{"compound": "amorphous SiO2 with 4.1 OH groups/nm²", "system": "C atom (in C2H6HfO2; bonded to 3 H and O; 3.2 Å above the adsorbate-free surface's top heavy atom) of the adsorbed product of the step O-H* + O-Hf(OMe)3* → (O)2Hf(OMe)2* + MeOH (earlier: Hf(OMe)4 monomer binds at O-H and loses OMe as MeOH), at a coverage of 0.69/nm²", "method": "r²SCAN ΔSCF on r²SCAN+rVV10 geometries", "remark": "its lab check passed, but had no case like this; one small patch, and a learned potential made the glass; the surface is metastable, as it has a lower form; the product may have lower forms", "C 1s core-level binding energy (CLBE, from the surface's pre-adsorption vacuum level, aligned to one measured peak) [eV]": 292.33}